compound & system & method & remark & result \\
\hline
gaseous ScCpCl2 & - & ωB97X-D3(BJ) & - & molecular dipole moment 3.91 D \\
gaseous Mn(C4H11NO)(acac)2 (C4H11NO has SMILES CN(C)CCO) & from the crystal with space group P-1, 2 formula units per primitive cell & rev-vdW-DF2 & - & molecular dipole moment 2.41 D; lowest harmonic vibrational wavenumber 14 1/cm; mean Mn–O bond distance 2.174 angstrom; mean Mn–N bond distance 2.354 angstrom \\
gaseous CuC4F3H2N2, the monomer of Cu3(C4H2F3N2)3 (C4H2F3N2 has SMILES FC(F)(F)c1cc[n-]n1) & from the crystal with space group P21/c, 8 formula units per primitive cell & rev-vdW-DF2 & - & molecular dipole moment 7.56 D \\
gaseous AsH2(NiPr2) & name: (diisopropylamino)arsine & ωB97M-V without VV10//ωB97X-D3(BJ) & - & molecular dipole moment 0.95 D \\
gaseous RuH(dmbd)(SH)(CO)2 & dmbd: 2,3-dimethylbutadiene & ωB97X-D3(BJ) & a species has a lower, rearranged form & molecular dipole moment 5.30 D \\
gaseous triplet Cu(C2H5)I2 & - & ωB97X-D3(BJ) & a species has a lower, rearranged form; a species is a high-lying triplet, not what would really form & molecular dipole moment 4.60 D \\
gaseous PtBrF5 & - & ωB97X-D3(BJ) & - & molecular dipole moment 6.27 D \\
gaseous GeH3F & - & ωB97X-D3(BJ) & - & molecular dipole moment 2.18 D \\
gaseous Ni(CH3S)Cp & - & ωB97X-D3(BJ) & - & molecular dipole moment 2.46 D \\
gaseous Ta(CH3O)(NH2)4 & - & ωB97X-D3(BJ) & - & molecular dipole moment 0.59 D \\
gaseous RhH(SiHCl2)(hfac)(CO) & hfac: hexafluoroacetylacetonate & ωB97X-D3(BJ) & - & molecular dipole moment 1.47 D \\
gaseous Pt(SiCl3)(MeCp)(CH3)2 & - & ωB97X-D3(BJ) & - & molecular dipole moment 5.09 D \\